DFT results

compound & symmetry & system & theory & remark & result \\
\hline
amorphous InGaZnO4 of low density (5.24 g/cm³) & - & O atom (neighbours Ga at 1.87 Å (which has 4 O), Ga at 1.94 Å (5 O), Zn at 1.99 Å (4 O)), defect-free, quenched sample 2, 1 eV broadening, energy scale calibrated to ZnO's measured peak & r2SCAN with half a core hole & not checked against measurements; a learned potential made the glass & cross section at the 1st of 3 maxima in the O K-edge NEXAFS spectrum 0.83 Mb; peak absorption cross section at the oxygen K edge (2nd peak out of 3) 0.89 Mb; photoabsorption cross-section σ at the 3rd of 3 O K-edge peaks 1.13 Mb \\
one Cr atom on free-standing pristine monolayer 1T-HfS2 & - & - & HSE06+rVV10 on r2SCAN+rVV10 geometries & the same calculation in r2SCAN+rVV10 missed its lab check; may not be converged & E$_{TS}$ − E$_{free}$ atom for penetration through the sheet 1.48 eV \\
β-Si$_3$N$_4$ & - & complex formed by silicon on the nitrogen site and interstitial hydrogen (Si$_{N}$–H$_{i}$), charge +1, spin 1/2, on the N site with 3 Si at a mean 1.74 Å, about Cs symmetry, nucleus: Si with 4 N at 1.68 to 1.97 Å and 1 Si at 2.36 Å, 2.36 Å from the atom with the most spin & r2SCAN on HSE06 geometries & this charge is never the stable one; the isotropic part lacks core polarization & Fermi-contact hyperfine coupling a for silicon-29 1.51 MHz; axial component b of the ²⁹Si hyperfine tensor (A∥ = a + 2b) -13.5 MHz \\
Al$_5$W & P6$_3$22 & 0.2 at% W above stoichiometry & PBEsol + transition-state theory with r2SCAN vibrations & the same calculation in r2SCAN missed its lab check on diffusion in compounds; a lower path may exist & E$_a$ of the formula-unit net-transport diffusivity (not tracer) at 300 °C, ⊥ c 2.82 eV; base-10 logarithm of the in-plane (basal) formula-unit diffusion coefficient for net, non-tracer transport, in cm²/s, at 100 °C -40.8; base-10 logarithm of the in-plane (basal) formula-unit diffusion coefficient for net, non-tracer transport, in cm²/s, at 300 °C -27.6; base-10 logarithm of the in-plane (basal) formula-unit diffusion coefficient for net, non-tracer transport, in cm²/s, at 400 °C -23.9 \\
a single Pd adatom on two layers of pseudomorphic Pd on Ru(0001) & - & - & transition-state theory on PBEsol with r2SCAN+rVV10's prefactor & not checked against measurements; the added element's arrangement is assumed; only a scale, as the barrier is under 3 kT & Γ$_{hop}$ per path in the easiest direction at 250 °C 1.4e+11 s⁻¹; Γ$_{hop}$ per path in the easiest direction at 400 °C 2.4e+11 s⁻¹ \\
Si(100)-(2×1), with one NH2 and one H on each dimer, and every NH2 on the same side of the row & - & reaction Si-H* + SiMe3(NMe2) → Si-NMe2* + SiHMe3 (SiMe3(NMe2) = (dimethylamino)trimethylsilane), 1.18 nm² cell, gas at 10 Pa & transition-state theory on optB88-vdW//r2SCAN+rVV10 & r2SCAN+rVV10 missed its lab check on sticking probabilities; a higher saddle may lie on the way; an unconfirmed saddle; from a constrained structure, not a true saddle; with estimated vibrations & log10 of the surface reaction rate constant relative to the adsorbed state, k in s⁻¹, T = 250 °C -5.3 \\
gaseous CH2FCF3⁺ & - & doublet, cation of: 1,1,1,2-tetrafluoroethane & ωB97X-D3(BJ) & - & Hirshfeld spin population on the CH$_2$ group 0.36; Hirshfeld spin population on the C atom not bonded to H 0.23 \\
Sc$_2$Rh$_5$GaB$_2$ & P4/mbm & relaxed using the r2SCAN functional & r2SCAN + Boltzmann transport with a constant mean free path & this method missed its lab check; so anisotropic that a polycrystal's value can lie far from the mean & n$_H$(295 K) from the magnitude of the mean Hall coefficient 0.469 ×10²² cm⁻³; Hall mobility μ$_H$ at 295 K per nanometer of mean free path 4.59 cm² V⁻¹ s⁻¹ \\
near-interface Si dangling bond (back bonds: 2 N, 1 O) in Si$_4$O$_5$N$_2$ on Si(001) & - & 1.9 Å into the amorphous Si4O5N2 from interface 1, total charge 0, reaction: Si-H + NH3 → Si-NH2 + H2 & HISS & one path at one site in one model; a route with other bond changes is lower; an end point may not be fully relaxed; more than one step, with one saddle converged; the path dips below its start; not checked against measurements & E$_a$,fwd 2.53 eV \\
interstitial molecular O$_2$ in amorphous gallium zinc oxide (Ga:Zn = 1:2) & - & void-adjacent site, q = 0 geometry: triplet O$_2$, no metal bond on one O, d(O–Zn) = 2.48 Å for the other, E$_F$ = E$_{CBM}$, referenced to gas-phase O$_2$ & HSE06 (relaxed in HSE06) & a learned potential made the glass; not checked against measurements, and a related check on crystals missed; without dispersion; one site in one model & E$_f$ (q = -1) -0.43 eV \\
adsorbed NbBr$_3$ on Si-terminated NbSi$_2$(10-12) & - & - & rev-vdW-DF2 & the surface itself rearranges & smallest bond length between Nb of the adsorbate and Si of the surface 2.59 Å; shortest adsorbate-surface Nb-Nb bond length 2.98 Å; smallest bond length between Br of the adsorbate and Nb of the surface 2.72 Å; max. Nb-Br bond length (adsorbate) 2.67 Å \\
the gas-phase dissociative electron attachment e⁻ + CaCl → Ca + Cl⁻ & - & - & ωB97M-V//ωB97X-D3(BJ) & not checked against measurements & thermodynamic threshold energy at 0 K 0.48 eV \\
interstitial N at the coincidence interface of B20 CoSi(001) with bcc Ta(110) & - & areal solute density 1/1.15 nm⁻², commensurate 6:15 surface cells, θ = 1°, ε(Ta) = 2.7%, -3.2% & RPBE & the same calculation in r2SCAN missed its lab check; an idealized interface, with no sites tried inside the Ta; the interface was relaxed in a higher electronic state; the host has moments that may be an artifact; the conductor would break within itself first & Δ(2γ_int) per solute atom in the Rice-Wang model, solute on the CoSi fracture surface (negative = embrittling) 2.10 eV \\
gas-phase dissociative electron attachment e⁻ + Ru(cod)(CO) → Ru(CO)⁻ + cod & - & cod: 1,5-cyclooctadiene & ωB97M-V//ωB97X-D3(BJ) & not checked against measurements & thermodynamic threshold energy at 0 K 1.57 eV \\
isolated W adatom on two pseudomorphic Nb layers grown on W(110) & - & - & transition-state theory on RPBE with r2SCAN+rVV10's prefactor & not checked against measurements; the added element's arrangement is assumed & Γ$_{hop}$ per path in the easiest direction at 25 °C 1.2e+06 s⁻¹; Γ$_{hop}$ per path in the easiest direction at 100 °C 1.9e+07 s⁻¹; Γ$_{hop}$ per path in the easiest direction at 250 °C 4.8e+08 s⁻¹; Γ$_{hop}$ per path in the easiest direction at 400 °C 2.8e+09 s⁻¹ \\
the gas-phase dissociative ionization e⁻ + WO2H(OiPr) → WO2(OiPr) + H⁺ + 2 e⁻ & - & - & r2SCAN-D4//ωB97X-D3(BJ) & not checked against measurements & thermodynamic threshold energy at 0 K 17.03 eV \\
amorphous In-Zn oxide (In:Zn = 1:3) & - & Zn atom (bonded to 4 O; 3.86 Å from the defect) at interstitial H (charge -1; as a hydroxyl; nearest metals In at 2.3 Å, Zn at 2.4 Å, Zn at 2.6 Å, In at 2.7 Å and Zn at 2.7 Å) & LAK on r2SCAN geometries & such values missed their lab check; a learned potential made the glass; it may ionize in a larger cell; metals trap two of the electrons, and in HSE06 such forms are almost never as stable as charge +1 & nuclear quadrupole coupling constant C_Q of ⁶⁷Zn 10.9 MHz \\
amorphous oxide with a metal composition of In:Ga:Zn = 2:1:1 & - & O atom (bonded to 2 In, 1 Ga and 1 Zn at 1.84 to 2.34 Å), non-defective cell, melt-quench realization 1 & HSE06 on r2SCAN geometries & such values missed their lab check; a learned potential made the glass & ¹⁷O QCC (C_Q) 3.08 MHz \\
aqueous C6H14NO3⁻ & - & singlet, protonated at alcohol O ×2; ligand, in any protonation state: triethanolamine & ωB97M-V/SMD//B3LYP-D4 with no outer waters & - & IAO charge on the most negative donor atom -0.83 e; most positive H atomic charge (IAO) 0.353 e \\
process GaHI(g) + e⁻ → GaI(g) + H⁺(g) + 2e⁻ & - & - & PBE0-D3(BJ)//ωB97X-D3(BJ) & not checked against measurements & thermodynamic threshold energy at 0 K 14.70 eV \\
amorphous-phase SiO$_2$ & - & one He atom, bottleneck of one cell, ring = 7 Si + 7 O, d(bottleneck center–nearest atom) = 2.12 Å in the unperturbed host, guest–host d$_{min}$ = 2.35 Å for He···O & PBE0-D3(BJ) on r2SCAN+rVV10 geometries & not checked against measurements; a learned potential made the glass & E$_{TS}$ − E$_{gas}$ for permeation (TS: highest point of the easiest path through the glass, gas: free-gas reference state) 0.17 eV; migration barrier from the lowest-energy site to the highest saddle point on the most favorable path through the glass 0.23 eV \\
2H-MoS2 (P63/mmc) with As on 1% of the S sites (3.7×10²⁰ cm⁻³) & - & bulk layered crystal, periodic array of neutral dopants, at the undoped r2SCAN+rVV10 lattice, no spin-orbit coupling & TASK on r2SCAN+rVV10 geometries & not checked against measurements & rigid-band E$_V$ − E$_F$ of the undoped host at the same hole density 0.252 eV; Fermi-level DOS of the undoped crystal in the rigid-band approximation (RBA) at the same hole density p 2.2e+21 per eV per cm³ \\
ligand-elimination step Mo(OH)* + H* → Mo* + H$_2$O* on Mo(321) & - & - & RPBE//rev-vdW-DF2 & the saddle is only one stage's, and another may be higher; DFT didn't follow the whole path & ΔE‡ from the separately adsorbed reactants 1.88 eV \\
amorphous InZnO_x (In/Zn = 1/2) & - & O atom (bonded to 3 In and 1 Zn; 2.72 Å from the defect) at an O vacancy holding one H (charge -1; as H on metal; the missing O was bonded to 4 In; nearest metals In at 1.9 Å, In at 2.2 Å, In at 2.3 Å, In at 2.7 Å and Zn at 2.9 Å) & r2SCAN & not checked against measurements; a learned potential made the glass; it may ionize in a larger cell; metals trap two of the electrons, and in HSE06 such forms are almost never as stable as charge +1; without the cell's charged background, about 0.2 eV higher per unit of positive charge; with the core hole its sign may differ & initial-state O 1s binding energy relative to the average for oxygen in the defect-free film 0.09 eV; defect-induced initial-state shift in the O 1s binding energy of the same atom -0.10 eV \\
the reaction Me-amd* + O* → CH3NC(CH3)NCH2* + OH* on Ir(111) & - & Me-amd: N,N'-dimethylacetamidinate & RPBE//rev-vdW-DF2 & not checked against measurements & reaction energy with each species adsorbed separately 0.09 eV \\
gas-phase reaction Al(CH3CH(CH2)CH3)2(N(CH3)2) → Al(CH3CH(CH2)CH3)(CH3CHCH2)(N(CH3)2) + CH3 & - & - & r2SCAN-D4//PBE0-D3(BJ) & not checked against measurements & reaction enthalpy at 298 K 294.6 kJ mol⁻¹ \\
TaC & Fm-3m & H randomly substituted for C, 12% of C sites, equivalent to 5.8 per 100 total lattice sites & r2SCAN on PBEsol geometries & - & g(E$_F$), electronic density of states per atom at the Fermi level 0.28 states/(eV atom) \\
gas-phase reaction Se(SiH3)2 → Se(SiH3) + SiH3 & - & - & a collision-limit estimate on ωB97M(2)//PBE0-D3(BJ) & not checked against measurements & log10 of an upper bound on the high-pressure rate constant in s⁻¹ at 200 °C -17.9; log10 of an upper bound on the high-pressure rate constant in s⁻¹ at 300 °C -11.7; log10 of an upper bound on the high-pressure rate constant in s⁻¹ at 400 °C -7.3 \\
wurtzite GaN with Gd on 33.3% of the cation sites & - & stress-free, one quasi-random Ga32Gd16N48 cell, lowest unconstrained path found for polarization reversal in 48 formula units & PBEsol & not checked against measurements & ferroelectric switching barrier 47.6 meV per formula unit \\
Cl-doped amorphous In-Ga-O (one Cl_O, In:Ga = 1:2) & - & at an O position whose bonds measured 1.94 and 1.97 Å to Ga and 2.19 Å to In before the defect was introduced & HSE06 & a learned potential made the glass; not checked against measurements; one site in one model; includes a lasting rearrangement of the glass & E$_{CBM}$ - E(+/-) -0.76 eV \\
Si–O bond-breaking reaction of the HF$_2$⁻ anion with the zirconium silicate cluster Si(OH)$_3$-OZr(OH)$_3$ in water & - & associative attack at 1 molar etchant, with 3 more water molecules included explicitly & r2SCAN-D4/SMD//B3LYP-D4 & this method missed its lab check; includes the metal's uptake of water; the metal may hold too few waters; forms with a further bridge, which can be much lower, were left out & free energy of the product complex with respect to the isolated reactants at 25 °C -48.6 kJ mol⁻¹ \\
Pb-for-S substitution in a freestanding 2H-phase WS$_2$ monolayer & - & - & HSE06 & not checked against measurements & formation energy when neutral (from fcc Pb and α-S) 3.27 eV \\